La3Co2In4 (P-6); r2SCAN; orbital-resolved DOS at EF for La 5d (eV⁻¹ per La atom): 0.31; orbital-resolved DOS at EF for La 4f (eV⁻¹ per La atom): 0.040; orbital-resolved DOS at EF for Co 3d (eV⁻¹ per Co atom): 0.35; orbital-resolved DOS at EF for In 5s (eV⁻¹ per In atom): 0.013; orbital-resolved DOS at EF for In 5p (eV⁻¹ per In atom): 0.19
SrCdBi2 (I4/mmm); r2SCAN+rVV10; principal EFG component Vzz at the Sr site: 1.11 ×10²¹ V/m²; EFG asymmetry parameter η at the Sr site: 0.00; size of the Sr NMR quadrupolar coupling CQ: 8.17 MHz; highest ν_NQR(Sr): 1.36 MHz; principal EFG component Vzz at the Cd site: -2.61 ×10²¹ V/m²; EFG asymmetry parameter η at the Cd site: 0.00
SrMg2InGa (I4mm); r2SCAN; ħω_p (intraband, unscreened): 5.00 eV; lowest bare plasma energy over all polarisations: 4.61 eV; lowest plasmon frequency: 11.37 eV; plasmonic figure of merit −ε′/ε″ at 633 nm: 0.53; solar absorptance of an opaque sample: 41 %; visible light transmission (VLT) through a 10 nm film: 29 %
BaNpMoO6 (P312); HSE06; calculated Eg^dir: 2.40 eV